Simulation summary

With DFT-PBEsol, we obtain for a sheet of Sc2Ge2S5 an EA of 5.1 eV.

With DFT-PBE, we obtain for the MnP-type PtGe (001) surface [#62] (9.2 Å thick layer) a mean distance to the closest neighbouring atom of 2.510 Å, a height difference between the highest and lowest nuclei in the film of 8.425 Å and a minimum nearest-neighbour distance of 2.473 Å.

With DFT-PBE, we obtain for TaNb3CN3 [#99] a near-Fermi-level density of states (DOS, window half-width ≈ 0.4 eV) of 0.408 states/eV per atom.

With DFT-HSE06, we obtain for Al substituting for Si in diamond cubic Si [Fd-3m] (1 in 54) (remark: doubtful) a net μ_spin per cell of 1 Bohr magnetons.

Calculations on neutral v_N (site 3 of 3) in ordered Ta0.4Nb0.6N [#187] (40-atom cell, chemical potentials of the pure elements) with PET-OMAD-S (machine-learned potential) yield a defect formation energy of 3.7 eV.

With DFT-PBE, we obtain for ZrTi2C3 [#164] a unit-cell parameter a of 3.165 Å, a c-axis lattice parameter of 7.711 Å, a volumetric mass density of 5.537 g/cc, a mean distance to the closest neighbouring atom of 2.218 Å and a minimum nearest-neighbour distance of 2.201 Å.

With rev-vdW-DF2, we obtain for TiCrS4 [P2/m] a cell volume per atom of 18 Å^3/atom.

Calculations on the (001) surface of rutile TiO2 [P42/mnm] (11.7 Å film) with DFT (LDA) yield a γ_surf of 1.6 J m-2. Experiment gives TiO2 (rutile, P42/mnm) a mean surface energy of 2.2 J/m² (calorimetry).

With HSE06@PBE, we obtain for the (100) surface of NaNO2 [Imm2] (5.3 Å film) an EA of 2.3 eV.

Calculations on the ordered Ge0.5Si0.5O2 (010) surface [#7] (10.2 Å thick layer) with PBE+D3 yield an EA of 4.5 eV.

Calculations on the MgZnSSe (11-20) surface [#156] (10.1 Å thick layer) with SCAN yield an ionization energy of 6.3 eV.

Calculations on the CoFe (010) surface [#74] (5.9 Å thick layer) with EAM (force field) yield a γ_surf of 1.8 J m-2.